Formula	Case	Theory	Remark	Result
amorphous MoO3 with 4.1 × 10¹⁴ OH/cm² (model of Mo native oxide)	reaction O-H* + Ru(tmm)(CO)3 → O-Ru(CO)3(tmm·H)* (Ru(tmm)(CO)3 = tricarbonyl(trimethylenemethane)ruthenium) at a full inhibitor layer of bis(dimethylamino)dimethylsilane (bound by SiMe2(NMe2)2 + H* → SiC4H12N* + C2H7N; 2.0 per nm²), 1.46 nm² cell, gas at 10 Pa	transition-state theory on rev-vdW-DF2//r2SCAN+rVV10	not checked against measurements; a structure isn't fully relaxed; from a constrained structure, not a true saddle; one patch of a glass that a learned potential made; the product can fall back, so it assumes a further step that takes 1 s; with estimated vibrations	log10 of the net turnover frequency in s⁻¹ at 150 °C, neglecting competing reactions -16.5; log10 of the net turnover frequency in s⁻¹ at 250 °C, neglecting competing reactions -15.9; log10 of the net turnover frequency in s⁻¹ at 350 °C, neglecting competing reactions -15.5
bare Ru(0001)	reaction Ru(tmm)(CO)3 → Ru(tmm)(CO)2* + CO* (Ru(tmm)(CO)3 = tricarbonyl(trimethylenemethane)ruthenium) at a full inhibitor layer of (dimethylamino)dimethyl(octyl)silane (bound by SiMe2(nOct)(NMe2) → SiC12H28N* + ½ H2; 1.9 per nm²), 1.57 nm² cell, gas at 10 Pa	transition-state theory on r2SCAN+rVV10	not checked against measurements; from a constrained structure, not a true saddle; the rate leaves out the wait in a deeper state, so may be far too fast; the top may be a constrained point on the way into the layer; with estimated vibrations	Arrhenius activation energy for reaction from the adsorbed state (250 °C) 0.61 eV; log10 of the frequency factor for reaction of the adsorbed molecule in s⁻¹ at 250 °C 12.1; log10 of the first-order rate constant for reaction of the adsorbed species, in s⁻¹, at 250 °C 6.2; log10 kr (reverse reaction, kr in s⁻¹) at 250 °C -12.3; log10 of the reaction probability at 250 °C -2.8
hydroxylated monoclinic HfO2(-111), with 2.3 terminal OH and 2.3 bridging OH per nm²	bis(ethylcyclopentadienyl)ruthenium adsorbed, 1.31 nm² cell	ωB97M-V//r2SCAN+rVV10	not checked against measurements	adsorption energy for molecular (undissociated) adsorption, negative if favourable -1.20 eV
Si(100)-(2×1):NH2,H (one pair per dimer, NH2 confined to one side of the dimer row)	reaction Si-H* + Ru(EtCp)2 → Si-Ru(EtCp)* + EtCpH (Ru(EtCp)2 = bis(ethylcyclopentadienyl)ruthenium) at a full inhibitor layer of butanethiol (bound by BuSH + NH2* → C4H9S* + NH3; 3.4 per nm²), less one molecule per cell,, 1.18 nm² cell	r2SCAN+rVV10	not checked against measurements	reaction energy before product desorption, relative to the separated reactants 0.25 eV
OCH3-terminated α-cristobalite SiO2(101) (4.9 OCH3/nm²)	reaction OMe* + HfCl4 → Cl* + HfCl3(OMe), 1.63 nm² cell, gas at 10 Pa	transition-state theory on ωB97M-V//r2SCAN+rVV10	r2SCAN+rVV10 missed its lab check on sticking probabilities	log10 of the net turnover frequency in s⁻¹ at 150 °C, neglecting competing reactions -5.5; log10 of the net turnover frequency in s⁻¹ at 250 °C, neglecting competing reactions -4.4; log10 of the net turnover frequency in s⁻¹ at 350 °C, neglecting competing reactions -4.0; log10 of the net turnover frequency in s⁻¹ at 450 °C, neglecting competing reactions -3.7
bare TiN(100)	RuO4 adsorbed on a full inhibitor layer of methanethiol (bound by MeSH → CH3S* + ½ H2; 6.2 per nm²), 1.78 nm² cell	transition-state theory on r2SCAN+rVV10	not checked against measurements; with estimated vibrations	activation energy for molecular desorption from the Arrhenius equation at 250 °C 2.21 eV; log10 of the prefactor of molecular desorption in s⁻¹ at 250 °C 17.8; decadic logarithm of the molecular desorption rate constant in s⁻¹ at 150 °C -8.5; decadic logarithm of the molecular desorption rate constant in s⁻¹ at 250 °C -3.5; decadic logarithm of the molecular desorption rate constant in s⁻¹ at 350 °C -0.1
amorphous WO3 with 4.1 OH per nm² (a model of tungsten's native oxide), carrying the product of O-H* + Mo(MeCp)(CO)2(NO) → O-Mo(CO)2(NO)* + MeCpH	reaction Mo(CO)2(NO)* + H2 → Mo(CO)(NO)(H2)* + CO, 1.46 nm² cell	r2SCAN+rVV10	not checked against measurements; one patch of a glass that a learned potential made; the precursor's own reaction is doubtful	reaction energy before product desorption, relative to the separated reactants 1.02 eV; ΔEr for non-interacting reactants going to non-interacting products 1.23 eV; byproduct desorption energy, E_des 0.20 eV
clean (110) surface of molybdenum	reaction Ru(tmm)(CO)3 → C7H5O3Ru* + H* (by C-H scission; Ru(tmm)(CO)3 = tricarbonyl(trimethylenemethane)ruthenium) at a full inhibitor layer of acetic acid (bound by AcOH → C2H3O* + O* + ½ H2; 3.9 per nm²), less one molecule per cell,, 1.54 nm² cell, gas at 10 Pa	transition-state theory on r2SCAN+rVV10	not checked against measurements; assumes that the H is carried off; no path to this product was searched; with estimated vibrations	log10 of the net turnover frequency in s⁻¹ at 150 °C, neglecting competing reactions -3.6; log10 of the net turnover frequency in s⁻¹ at 250 °C, neglecting competing reactions -3.5; log10 of the net turnover frequency in s⁻¹ at 350 °C, neglecting competing reactions -3.4
clean (110) surface of tungsten	reaction C4H9S* + H2O → BuSH + OH* at a full inhibitor layer of butanethiol (bound by BuSH → C4H9S* + ½ H2; 6.1 per nm²), 1.48 nm² cell	r2SCAN+rVV10	-	dTS(H–S) of the bond formed in the reaction 1.45 Å; dTS(O–H) of the bond cleaved in the reaction 1.45 Å; smallest of the 3 scissile sulfur–tungsten bond distances at the transition state 2.54 Å; longest sulfur–tungsten distance in the transition state among the 3 such bonds broken in the reaction 3.61 Å; lower bound on the magnitude of the imaginary vibrational frequency at the transition state 468 cm⁻¹; zero-point correction to the TS energy referenced to the separated reactants -0.02 eV
amorphous Si3N4 surface with 4.3 NH2 nm⁻² and 4.3 NH nm⁻²	reaction N-[C6H12BO2]* + Ru(EtCp)2 → N-Ru(EtCp)* + [C6H12BO2]EtCp (Ru(EtCp)2 = bis(ethylcyclopentadienyl)ruthenium) at a full inhibitor layer of pinacolborane (bound by HBpin + H* → BC6H12O2* + H2; 1.7 per nm²), 1.16 nm² cell, gas at 10 Pa	transition-state theory on rev-vdW-DF2//r2SCAN+rVV10	not checked against measurements; from a constrained structure, not a true saddle; its edge-sharing tetrahedra may be unusually reactive; one patch of a glass that a learned potential made; the slab has a lower form; with estimated vibrations	log10 of the first-order rate constant for reaction of the adsorbed species, in s⁻¹, at 250 °C -45.9
Cu2O(100) with 5.6 bridging OH/nm² standing in for copper's native oxide, carrying the product of the reaction O-H* + WF6 → O-WF5* + HF	H2 adsorbed, 1.43 nm² cell	r2SCAN+rVV10	-	nearest-neighbour distance from the molecule's H to surface O 2.56 Å; q_Bader of the adsorbed molecule 0.00 e
wurtzite CoO(0001) with 5.7 bridging OH per nm² (a model of native cobalt oxide)	reaction Ru(PhEt)(Et-chd) → C16H21Ru* + H* (by C-H scission, and then H2O leaves to the gas, taking the surface's OH with it; Ru(PhEt)(Et-chd) = (1-ethyl-1,4-cyclohexadiene)(ethylbenzene)ruthenium), 1.40 nm² cell	r2SCAN+rVV10	-	dTS(H–O) of the bond formed in the reaction 1.25 Å; dTS(C–Co) of the bond formed in the reaction 2.20 Å; dTS(C–H) of the bond cleaved in the reaction 1.46 Å; lower bound on the magnitude of the imaginary vibrational frequency at the transition state 1236 cm⁻¹
clean (111) surface of copper	reaction Si(NCO)4 → Si(NCO)3* + NCO* at a full inhibitor layer of aniline (bound by aniline → C6H6N* + ½ H2; 5.4 per nm²), less one molecule per cell,, 1.48 nm² cell	r2SCAN+rVV10	a surface atom is drawn up, over an unknown barrier; an unconfirmed saddle	net Bader charge of the reacting Cu atom at the TS 0.44 e; net Bader charge of the reacting Si atom at the TS 3.09 e; net Bader charge of the reacting N atom at the TS -1.44 e
hydroxylated monoclinic ZrO2(-111), with 4.5 bridging OH per nm²	(2,4-dimethylpentadienyl)(ethylcyclopentadienyl)ruthenium adsorbed, 1.33 nm² cell	rev-vdW-DF2//r2SCAN+rVV10	not checked against measurements	adsorption energy for molecular (undissociated) adsorption, negative if favourable -0.84 eV
a-Al2O3 with a surface OH coverage of 7.2 per nm²	reaction O-H* + MoF6 → O-MoF5* + HF at a full inhibitor layer of (dimethylamino)trimethylsilane (bound by SiMe3(NMe2) + H* → SiC3H9* + C2H7N; 2.7 per nm²), less one molecule per cell,, 1.11 nm² cell	HSE06-D3(BJ)//r2SCAN+rVV10	not checked against measurements; one patch of a glass that a learned potential made; the slab has a lower form	transition-state destabilization by the inhibitor (positive if raised), inhibited minus uninhibited surface at their respective best sites 0.39 eV
bare TaN(100) (cubic, distorted)	pentakis(dimethylamido)tantalum adsorbed on a full inhibitor layer of bis(dimethylamino)dimethylsilane (bound by SiMe2(NMe2)2 → SiC4H12N* + C2H6N*; 1.3 per nm²), 1.54 nm² cell	r2SCAN+rVV10	its electronic state is in doubt; the ideal slab's distortion is peculiar to this cell	nearest-neighbour distance from the molecule's H to surface Ta 3.32 Å; height of the precursor's Ta relative to the undisturbed layer's topmost non-H atom 3.0 Å; q_Bader of the adsorbed molecule -0.04 e